At the TM level, the (100) face of YAu2Al2 (I4/mmm) (6.1-Å-thick slab) shows a density of states within about 0.2 eV of the Fermi level of 0.691 states/eV per atom.
According to BEEF-vdW, the (11-20) surface of CoNi2Cu (R-3m) (6.2 Å film) has a magnetic moment of 0.8 μB per atom.
At the HISS level, RbBe2F5 (C2) shows a calculated widest gap near the Fermi level of 10.46 eV and a calculated gap between filled and empty levels of 10.46 eV.
According to HSE06 hybrid DFT, MgIn3Ga2O8 (Imm2) has a calculated band gap of 0.0 eV.
According to r2SCAN meta-GGA, SrRu2SiP (I4mm) has a lattice constant a of 4.141 Å and a lattice constant c of 10.51 Å.
At the r2SCAN meta-GGA level, copper germanium sulfide (Cu2GeS3) (Cmc21) shows a volume of 18 Å³ per atom.
According to r2SCAN meta-GGA, a neutral Sb_i center in HfZrCSb (P63mc) (calculated in a cell of 32 atoms) has a density of states within about 0.4 eV of the Fermi level of 0.398 states/eV per atom.
According to HSE12s, the (110) face of Ni4Cu (I4/m) (7.8-Å-thick slab) has a calculated band gap of 0.0 eV.
At the DFT-LDA level, a (001) slab of KHgSe (thickness t ≈ 7 Å (ordered-cell indices), Rb substitution at the outermost K sites) shows an electron affinity of 2.2 eV.
At the optB88-vdW level, a neutral V_Pd center (14-fold site) in Pd3Ni3Ag2Sn4 (P2/m) (calculated in a cell of 24 atoms) shows a density of states within about 0.4 eV of the Fermi level of 0.413 states/eV per atom.
At the r2SCAN+D3(BJ) level, a neutral V_Zr center in ordered ZrBr2.5Cl0.5 (Amm2) (pure-element reservoirs, 32-atom supercell) shows a formation energy of 1.9 eV.
According to DFT (PBEsol), the (100) face of plutonium oxychloride (PuOCl) (P4/nmm) (7.9-Å-thick slab) has a magnetic moment of 1.7 μB per atom.
At the PET-MAD-S 1.6 (machine-learned potential) level, a Zn_Pd center (12-fold site) in Pd5InGe (P4/mmm) (sublattice concentration 1/20) shows a substitution energy of 0.2 eV.
According to DFT-LDA, the (101) face of platinum silicide (PtSi) (I4/mcm) (8.0-Å-thick slab) has a density of states within about 0.2 eV of the Fermi level of 0.479 states/eV per atom.
At the DFT (PBEsol) level, the (100) face of ordered HgS0.6Se0.4 (C2) (18.9-Å-thick slab) shows a surface energy of 0.3 J/m².
At the TASK level, the (001) surface of MgAgF4 (P21/c) (13.5 Å film) shows a density of states within about 0.2 eV of the Fermi level of 0.584 states/eV per atom.
At the r2SCAN meta-GGA level, Cu substituting for Ag in Mg2AgO6I (R3) (1 in 4) shows a lattice constant a of 5.282 Å, a lattice constant c of 14.51 Å, a mean distance from the doped site to its 3 nearest neighbours of 1.993 Å and a change in volume per atom of -0.914 %.
At the HSE06 hybrid DFT level, the (010) face of CoNiCu4 (Cm) (4.9-Å-thick slab) shows a calculated band gap of 0.0 eV.
At the DFT (PBEsol) level, the (110) surface of CrMn2Co (P4/mmm) (8.1 Å film) (remark: doubtful) shows a density of states within about 0.2 eV of the Fermi level of 0.899 states/eV per atom, a spin polarisation near the Fermi level of -0.89 % and a largest spin moment on one atom of 2.831 μB.
At the r2SCAN-L level, LiCa4Sc3 (Cmmm) shows a density of states within about 0.4 eV of the Fermi level of 1.691 states/eV per atom.
According to DFT (PBEsol), MgHf3N4 (Pm-3m) has a density of states within about 0.4 eV of the Fermi level of 0.175 states/eV per atom.
According to r2SCAN meta-GGA, a neutral V_Ge center (6-fold site) in Ni6HfGe4 (P-6m2) (calculated in a cell of 33 atoms) has a mean outward shift of the defect site's first shell of neighbours of -0.056 Å and a largest shift of a host atom of 0.226 Å.
At the HSE06 hybrid DFT level, Ca3Pd2 (P4/mbm) shows a density of states within about 0.4 eV of the Fermi level of 0.372 states/eV per atom.
According to HSE06 hybrid DFT, a neutral P_i center in In5Ga2P6As (R3m) (calculated in a cell of 42 atoms) has a calculated widest gap near the Fermi level of 0.335 eV and a calculated gap between filled and empty levels of 0.000 eV.